{"compound": "K2AgPO4", "space_group": "I-42m", "method": "v2-sregTM", "effective mass of electrons [m₀]": 0.48}
{"compound": "MgGa4P4S", "space_group": "R3m", "method": "r2SCAN+D3(BJ)-ATM", "remark": "doubtful", "effective mass of electrons [m₀]": 0.20}
{"compound": "LiSc2BiO6", "space_group": "R3", "method": "r2SCAN+D3(BJ)", "effective mass of electrons [m₀]": 0.79}
{"compound": "InGa4P4Sb", "space_group": "R3m", "method": "r2SCAN", "remark": "doubtful: the gap is so narrow that the bands may be inverted", "effective mass of electrons [m₀]": 0.16}
{"compound": "ScPS2", "space_group": "Cm", "method": "rev-vdW-DF2", "effective mass of electrons [m₀]": 0.49}
{"compound": "KRb3Tl4S4", "space_group": "P3m1", "method": "PBEsol", "effective mass of electrons [m₀]": 0.30}
{"compound": "NaLiMg2B2N4", "space_group": "C222", "method": "PBEsol", "effective mass of electrons [m₀]": 0.46}
{"compound": "NaCaCO3F", "space_group": "P-6m2", "method": "PBEsol", "effective mass of electrons [m₀]": 0.67}
{"compound": "Na2HgSnSSe3", "space_group": "Cm", "method": "PBEsol", "effective mass of electrons [m₀]": 0.15}
{"compound": "Rb2CaMgAs2", "space_group": "P-4m2", "method": "r2SCAN", "effective mass of electrons [m₀]": 0.19}
{"compound": "Ga2CS", "space_group": "P-4m2", "method": "r2SCAN", "effective mass of electrons [m₀]": 0.27}
{"compound": "In2AlGaO6", "space_group": "Cm", "method": "LDA", "effective mass of electrons [m₀]": 0.26}
{"compound": "AuInSe2", "space_group": "P1", "method": "r2SCAN", "effective mass of electrons [m₀]": 0.47}
{"compound": "Hf2CN4", "space_group": "P-3m1", "method": "MGGAC", "effective mass of electrons [m₀]": 0.85}
{"compound": "barium metatantalate", "space_group": "C2/m", "method": "PBEsol", "effective mass of electrons [m₀]": 1.05}
{"compound": "BaAl2PbO6", "space_group": "R-3", "method": "mTASK", "effective mass of electrons [m₀]": 0.74}
{"compound": "Lu2InBiO6", "space_group": "R3", "method": "AK13", "effective mass of electrons [m₀]": 1.07}
{"compound": "Mg2TiGeO6", "space_group": "C2/m", "method": "LDA+U", "remark": "doubtful", "effective mass of electrons [m₀]": 1.22}
{"compound": "TeAsI", "space_group": "P3m1", "method": "rVV10", "effective mass of electrons [m₀]": 0.89}
{"compound": "Al5P2As2Sb", "space_group": "Imm2", "method": "PBEsol", "effective mass of electrons [m₀]": 0.33}
{"compound": "Pt2ZrTiS4Se4", "space_group": "C2/m", "method": "HSE06+D3(BJ)", "remark": "doubtful", "effective mass of electrons [m₀]": 0.27}
{"compound": "Rb2La2SSe3", "space_group": "P3m1", "method": "vdW-DF-cx", "effective mass of electrons [m₀]": 0.63}
{"compound": "Ba2HfS2Se2", "space_group": "I4/mmm", "method": "rVV10+SOC", "remark": "doubtful", "effective mass of electrons [m₀]": 0.27}
{"compound": "BaMgPH", "space_group": "P3m1", "method": "optB88-vdW", "effective mass of electrons [m₀]": 0.38}